Relaxed structures from a DFT study of MoF6 adsorbed on Mo(321) precovered with 5.4 Si per nm²

They can include metastable forms and reference structures, such as a clean host or a free molecule. Learned potentials proposed many of the starting structures, and made any amorphous part.

A slab (F6Mo67Si6, net moment 1.2 μB), relaxed in rev-vdW-DF2 with the first 30 atoms held:
79
Lattice="9.9571 0 0 -1.9914 11.1768 0 0 0 27.5" pbc="T T F"
Mo 0 0 6
Mo 7.966 1.863 6
Mo 5.974 3.726 6
Mo 3.983 5.588 6
Mo 1.991 7.451 6
Mo 0 9.314 6
Mo 2.987 0.532 6.841
Mo 0.996 2.395 6.841
Mo 8.961 4.258 6.841
Mo 6.97 6.121 6.841
Mo 4.978 7.983 6.841
Mo 2.987 9.846 6.841
Mo 5.974 1.065 7.683
Mo 3.983 2.927 7.683
Mo 1.991 4.79 7.683
Mo 0 6.653 7.683
Mo 7.966 8.516 7.683
Mo 5.974 10.379 7.683
Mo 8.961 1.597 8.525
Mo 6.97 3.46 8.525
Mo 4.978 5.322 8.525
Mo 2.987 7.185 8.525
Mo 0.996 9.048 8.525
Mo -0.996 10.911 8.525
Mo 3.983 0.266 9.366
Mo 1.991 2.129 9.366
Mo 0 3.992 9.366
Mo 7.966 5.854 9.366
Mo 5.974 7.717 9.366
Mo 3.983 9.58 9.366
Mo 6.975 0.798 10.184
Mo 4.983 2.66 10.181
Mo 2.988 4.524 10.181
Mo 0.993 6.387 10.182
Mo -0.997 8.25 10.191
Mo 6.973 10.11 10.191
Mo 0.06 1.323 11.077
Mo 8.029 3.188 11.076
Mo 6.036 5.055 11.07
Mo 4.038 6.916 11.069
Mo 2.046 8.777 11.075
Mo 0.058 10.64 11.077
Mo 3.032 1.824 11.916
Mo 1.038 3.688 11.914
Mo -0.963 5.566 11.926
Mo 7.002 7.43 11.923
Mo 5.017 9.278 11.901
Mo 3.032 11.138 11.915
Mo 5.958 2.411 12.644
Mo 3.958 4.272 12.641
Mo 1.96 6.14 12.649
Mo 7.956 0.527 12.66
Mo -0.027 8.006 12.661
Mo 7.947 9.845 12.676
Mo 1.038 1.048 13.625
Mo 8.992 2.904 13.624
Mo 6.996 4.763 13.604
Mo 5 6.626 13.586
Mo 3.023 8.494 13.61
Mo 1.045 10.363 13.628
Mo 4.071 1.63 14.304
Mo 2.082 3.487 14.304
Mo 0.095 5.345 14.297
Mo 4.067 10.944 14.295
Mo 8.048 7.189 14.395
Mo 6.027 9.07 14.394
Si 8.887 0.348 15.007
Si 6.86 2.214 15.002
Si 4.869 4.074 14.999
Si 2.885 5.93 15
Si 0.919 7.797 15.004
Si -1.044 9.654 15.003
F 5.632 8.632 16.436
F 7.667 6.795 16.45
F 5.307 6.243 17.471
Mo 6.515 7.577 17.949
F 7.756 8.964 17.907
F 7.406 6.572 19.235
F 5.412 8.362 19.225

A slab (F6Mo67Si6, net moment 1.6 μB), relaxed in rev-vdW-DF2 with the first 30 atoms held:
79
Lattice="9.9571 0 0 -1.9914 11.1768 0 0 0 27.5" pbc="T T F"
Mo 0 0 6
Mo 7.966 1.863 6
Mo 5.974 3.726 6
Mo 3.983 5.588 6
Mo 1.991 7.451 6
Mo 0 9.314 6
Mo 2.987 0.532 6.841
Mo 0.996 2.395 6.841
Mo 8.961 4.258 6.841
Mo 6.97 6.121 6.841
Mo 4.978 7.983 6.841
Mo 2.987 9.846 6.841
Mo 5.974 1.065 7.683
Mo 3.983 2.927 7.683
Mo 1.991 4.79 7.683
Mo 0 6.653 7.683
Mo 7.966 8.516 7.683
Mo 5.974 10.379 7.683
Mo 8.961 1.597 8.525
Mo 6.97 3.46 8.525
Mo 4.978 5.322 8.525
Mo 2.987 7.185 8.525
Mo 0.996 9.048 8.525
Mo -0.996 10.911 8.525
Mo 3.983 0.266 9.366
Mo 1.991 2.129 9.366
Mo 0 3.992 9.366
Mo 7.966 5.854 9.366
Mo 5.974 7.717 9.366
Mo 3.983 9.58 9.366
Mo 6.969 0.794 10.174
Mo 4.975 2.665 10.188
Mo 2.993 4.524 10.203
Mo 0.998 6.388 10.178
Mo -0.993 8.247 10.18
Mo 6.973 10.109 10.179
Mo 0.061 1.327 11.068
Mo 8.026 3.189 11.072
Mo 6.027 5.05 11.079
Mo 4.043 6.91 11.085
Mo 2.052 8.778 11.073
Mo 0.065 10.645 11.072
Mo 3.027 1.847 11.924
Mo 1.035 3.687 11.903
Mo -0.956 5.547 11.913
Mo 7.012 7.406 11.927
Mo 5.02 9.268 11.915
Mo 3.022 11.148 11.922
Mo 7.946 0.543 12.637
Mo 5.958 2.403 12.622
Mo 1.97 6.12 12.64
Mo -0.019 8.004 12.642
Mo 7.943 9.862 12.642
Mo 3.981 4.255 12.723
Mo 1.03 1.044 13.593
Mo 8.983 2.899 13.605
Mo 7.003 4.76 13.643
Mo 3.021 8.497 13.622
Mo 1.028 10.352 13.613
Mo 5.006 6.628 13.654
Mo 0.078 5.364 14.292
Mo 8.044 7.221 14.309
Mo 6.066 9.075 14.304
Mo 4.085 10.943 14.295
Mo 4.116 1.61 14.384
Mo 2.033 3.501 14.364
Si 8.854 0.355 14.995
Si 6.845 2.272 14.995
Si 2.817 6.04 15.002
Si 0.875 7.817 15.001
Si -1.12 9.685 15.006
Si 4.988 4.038 15.081
F 1.755 3.121 16.432
F 3.73 1.499 16.517
F 4.64 4.117 16.8
Mo 3.179 2.84 17.895
F 2.611 4.469 18.548
F 2.022 1.649 18.746
F 4.584 2.346 19.013

A slab (F6Mo67Si6, net moment 1.6 μB), relaxed in rev-vdW-DF2 with the first 30 atoms held:
79
Lattice="9.9571 0 0 -1.9914 11.1768 0 0 0 27.5" pbc="T T F"
Mo 0 0 6
Mo 7.966 1.863 6
Mo 5.974 3.726 6
Mo 3.983 5.588 6
Mo 1.991 7.451 6
Mo 0 9.314 6
Mo 2.987 0.532 6.841
Mo 0.996 2.395 6.841
Mo 8.961 4.258 6.841
Mo 6.97 6.121 6.841
Mo 4.978 7.983 6.841
Mo 2.987 9.846 6.841
Mo 5.974 1.065 7.683
Mo 3.983 2.927 7.683
Mo 1.991 4.79 7.683
Mo 0 6.653 7.683
Mo 7.966 8.516 7.683
Mo 5.974 10.379 7.683
Mo 8.961 1.597 8.525
Mo 6.97 3.46 8.525
Mo 4.978 5.322 8.525
Mo 2.987 7.185 8.525
Mo 0.996 9.048 8.525
Mo -0.996 10.911 8.525
Mo 3.983 0.266 9.366
Mo 1.991 2.129 9.366
Mo 0 3.992 9.366
Mo 7.966 5.854 9.366
Mo 5.974 7.717 9.366
Mo 3.983 9.58 9.366
Mo 6.973 0.795 10.179
Mo 4.978 2.656 10.174
Mo 2.983 4.528 10.188
Mo 1.001 6.387 10.204
Mo -0.993 8.251 10.178
Mo 6.973 10.11 10.18
Mo 0.065 1.331 11.072
Mo 8.028 3.191 11.068
Mo 6.035 5.052 11.072
Mo 4.035 6.912 11.079
Mo 2.052 8.773 11.085
Mo 0.061 10.64 11.072
Mo 3.022 1.834 11.922
Mo 1.036 3.71 11.925
Mo -0.956 5.55 11.902
Mo 7.011 7.41 11.912
Mo 5.021 9.268 11.927
Mo 3.028 11.13 11.915
Mo 7.943 0.547 12.642
Mo 5.955 2.405 12.637
Mo 3.966 4.266 12.623
Mo -0.021 7.983 12.64
Mo 7.947 9.867 12.642
Mo 1.99 6.117 12.726
Mo 1.028 1.038 13.613
Mo 8.997 2.907 13.593
Mo 6.992 4.762 13.605
Mo 5.012 6.623 13.642
Mo 1.03 10.36 13.622
Mo 3.014 8.492 13.654
Mo 4.085 1.63 14.294
Mo 8.045 7.227 14.292
Mo 6.053 9.084 14.308
Mo 4.076 10.938 14.304
Mo 2.125 3.472 14.385
Mo 0.041 5.363 14.365
Si 8.837 0.371 15.006
Si 6.863 2.218 14.996
Si 4.855 4.135 14.995
Si 0.824 7.908 15.002
Si -1.117 9.681 15
Si 3.002 5.898 15.081
F -0.226 4.996 16.437
F 1.74 3.361 16.517
F 2.645 5.981 16.797
Mo 1.196 4.7 17.901
F 0.637 6.328 18.566
F 0.037 3.513 18.754
F 2.604 4.202 19.014

A slab (F6Mo67Si6, net moment 1.2 μB), relaxed in rev-vdW-DF2 with the first 30 atoms held:
79
Lattice="9.9571 0 0 -1.9914 11.1768 0 0 0 27.5" pbc="T T F"
Mo 0 0 6
Mo 7.966 1.863 6
Mo 5.974 3.726 6
Mo 3.983 5.588 6
Mo 1.991 7.451 6
Mo 0 9.314 6
Mo 2.987 0.532 6.841
Mo 0.996 2.395 6.841
Mo 8.961 4.258 6.841
Mo 6.97 6.121 6.841
Mo 4.978 7.983 6.841
Mo 2.987 9.846 6.841
Mo 5.974 1.065 7.683
Mo 3.983 2.927 7.683
Mo 1.991 4.79 7.683
Mo 0 6.653 7.683
Mo 7.966 8.516 7.683
Mo 5.974 10.379 7.683
Mo 8.961 1.597 8.525
Mo 6.97 3.46 8.525
Mo 4.978 5.322 8.525
Mo 2.987 7.185 8.525
Mo 0.996 9.048 8.525
Mo -0.996 10.911 8.525
Mo 3.983 0.266 9.366
Mo 1.991 2.129 9.366
Mo 0 3.992 9.366
Mo 7.966 5.854 9.366
Mo 5.974 7.717 9.366
Mo 3.983 9.58 9.366
Mo 6.975 0.798 10.183
Mo 4.983 2.66 10.181
Mo 2.988 4.524 10.181
Mo 0.993 6.387 10.183
Mo -0.997 8.25 10.191
Mo 6.973 10.109 10.191
Mo 0.06 1.323 11.077
Mo 8.029 3.188 11.076
Mo 6.036 5.055 11.07
Mo 4.038 6.916 11.069
Mo 2.046 8.777 11.075
Mo 0.058 10.64 11.077
Mo 3.032 1.825 11.916
Mo 1.038 3.688 11.914
Mo -0.963 5.566 11.927
Mo 7.002 7.43 11.923
Mo 5.016 9.278 11.901
Mo 3.032 11.138 11.916
Mo 5.958 2.41 12.644
Mo 3.958 4.272 12.642
Mo 1.96 6.14 12.649
Mo 7.956 0.527 12.66
Mo -0.026 8.006 12.661
Mo 7.947 9.845 12.676
Mo 1.038 1.047 13.625
Mo 8.992 2.904 13.624
Mo 6.995 4.763 13.604
Mo 5 6.628 13.587
Mo 3.023 8.494 13.611
Mo 1.045 10.362 13.628
Mo 4.071 1.632 14.305
Mo 2.082 3.488 14.304
Mo 0.094 5.345 14.297
Mo 4.066 10.945 14.295
Mo 8.047 7.189 14.393
Mo 6.03 9.07 14.393
Si 8.886 0.35 15.006
Si 6.86 2.215 15.003
Si 4.868 4.077 15
Si 2.886 5.931 15.001
Si 0.919 7.796 15.005
Si -1.043 9.654 15.003
F 7.661 6.797 16.449
F 5.639 8.649 16.438
F 5.304 6.276 17.494
F 7.785 8.973 17.884
Mo 6.53 7.6 17.953
F 7.417 6.592 19.239
F 5.456 8.419 19.233

A slab (F6Mo67Si6, net moment 1.6 μB), relaxed in rev-vdW-DF2 with the first 30 atoms held:
79
Lattice="9.9571 0 0 -1.9914 11.1768 0 0 0 27.5" pbc="T T F"
Mo 0 0 6
Mo 7.966 1.863 6
Mo 5.974 3.726 6
Mo 3.983 5.588 6
Mo 1.991 7.451 6
Mo 0 9.314 6
Mo 2.987 0.532 6.841
Mo 0.996 2.395 6.841
Mo 8.961 4.258 6.841
Mo 6.97 6.121 6.841
Mo 4.978 7.983 6.841
Mo 2.987 9.846 6.841
Mo 5.974 1.065 7.683
Mo 3.983 2.927 7.683
Mo 1.991 4.79 7.683
Mo 0 6.653 7.683
Mo 7.966 8.516 7.683
Mo 5.974 10.379 7.683
Mo 8.961 1.597 8.525
Mo 6.97 3.46 8.525
Mo 4.978 5.322 8.525
Mo 2.987 7.185 8.525
Mo 0.996 9.048 8.525
Mo -0.996 10.911 8.525
Mo 3.983 0.266 9.366
Mo 1.991 2.129 9.366
Mo 0 3.992 9.366
Mo 7.966 5.854 9.366
Mo 5.974 7.717 9.366
Mo 3.983 9.58 9.366
Mo 6.972 0.796 10.18
Mo 4.982 2.658 10.179
Mo 2.986 4.519 10.174
Mo 0.992 6.391 10.188
Mo -0.99 8.25 10.204
Mo 6.972 10.114 10.178
Mo 0.061 1.326 11.073
Mo 8.03 3.194 11.072
Mo 6.036 5.053 11.068
Mo 4.043 6.915 11.072
Mo 2.044 8.775 11.079
Mo 0.06 10.636 11.084
Mo 3.028 1.816 11.915
Mo 1.03 3.697 11.922
Mo -0.956 5.572 11.924
Mo 7.009 7.413 11.903
Mo 5.019 9.273 11.913
Mo 3.029 11.131 11.927
Mo 7.947 0.553 12.642
Mo 5.952 2.41 12.642
Mo 3.963 4.269 12.637
Mo 1.975 6.129 12.622
Mo 7.944 9.845 12.64
Mo -0.002 7.98 12.722
Mo 1.03 1.046 13.622
Mo 8.994 2.901 13.613
Mo 7.005 4.77 13.593
Mo 5 6.625 13.605
Mo 3.019 8.485 13.644
Mo 1.023 10.354 13.654
Mo 4.075 1.623 14.304
Mo 2.094 3.492 14.295
Mo 6.052 9.089 14.292
Mo 4.062 10.947 14.308
Mo 0.133 5.336 14.385
Mo 8.008 7.226 14.364
Si 8.841 0.366 15.001
Si 6.846 2.233 15.006
Si 4.872 4.08 14.995
Si 2.861 5.998 14.995
Si -1.165 9.765 15.002
Si 1.004 7.763 15.082
F 7.733 6.849 16.434
F -0.253 5.223 16.517
F 0.658 7.843 16.801
Mo -0.801 6.564 17.896
F -1.37 8.191 18.555
F 7.998 5.372 18.746
F 0.605 6.069 19.012
